PBE run on monoclinic ordered Sn0.5Si0.5O2 [Cc] finished: lowest optical phonon frequency at Γ (imaginary shown as negative) = 79.10 cm⁻¹, average high-frequency dielectric constant = 2.384, direction-averaged n(0) = 1.544
MACE-MPA-0 (machine-learned potential) run on SnSb7 [R3m] finished: volume = 32.3 Å^3/atom
MACE-MPA-0 (machine-learned potential) run on zinc-blende BeS [F-43m], -0.75% uniaxial strain along [001] finished: energy relative to the unstrained structure = 0.275 meV atom⁻¹, σ (uniaxial, tension positive) = -0.816 GPa
PBEsol run on MnFeCo2 [P2/m], +1.2% biaxial strain in the (010) plane (remark: doubtful) finished: density of electronic states g(E) within roughly 0.2 eV on either side of the Fermi level = 1.214 states/eV per atom
GFN1-xTB (tight binding) run on Si3C2Ge [Cm], +1.5% biaxial strain in the (001) plane finished: volume = 14.8 Å^3/atom
WC run on CoSi2 [P6/mmm], at 4 GPa (remark: doubtful: it includes the strain energy of another functional's geometry) finished: enthalpy relative to the P-3m1 phase = 509.6 meV atom⁻¹
PBE run on monoclinic ordered W0.5Mo0.5Ge0.5Si1.5 [Cm] finished: volume = 14.2 Å^3/atom
optB88-vdW run on cubic CsAu [Pm-3m], under uniaxial strain of -2.25% in the [111] direction, other dimensions fixed finished: hole effective mass mh* harmonically averaged over directions = 0.157 m_0, energy relative to the unstrained structure = 2.317 meV atom⁻¹, σ (uniaxial, tension positive) = -0.919 GPa
r2SCAN run on In2Al2N3As [Pm], +3.38% shear strain between [100] and [010] finished: energy relative to the unstrained structure = 2.769 meV atom⁻¹, shear stress = 1.700 GPa
r2SCAN run on tetragonal W2Si3C5 [I-4m2] (remark: doubtful: the average over energy may be far from the value at the Fermi level itself, and can even change the other way) finished: density of electronic states g(E) within roughly 0.2 eV on either side of the Fermi level = 0.308 states/eV per atom
RPBE run on rhombohedral KNbO3, uniaxial strain ∥ [11-20]: +1% finished: electron effective mass m* = 0.63 m_0
LDA run on RbKS3 [Cmc21], -1.5% uniaxial strain along [001] finished: volume = 25.4 Å^3/atom
LDA run on tetragonal TlGaO2 [P4mm] finished: computed band gap = 0.34 eV
MACE-MPA-0 (machine-learned potential) run on rhombohedral MgCr4Te8 [R-3m] finished: bulk modulus B0 = 32 GPa
PBEsol run on tetragonal YInAlN3 [I4mm], external pressure of 2.5 GPa finished: volume change = -1.362 %
PBEsol run on Fe2W Laves phase, +3.6% [0001]/[1-100] shear strain (remark: doubtful) finished: net magnetization = 0.40 μB per atom